DFT results

With r²SCAN, we obtain for neutral V_P (site 2 of 6) in In3GaAl2P6 (indium gallium aluminum phosphide) (space group Cm, No. 8) (36-atom cell, from the pure elements) a formation enthalpy of 3.53 eV.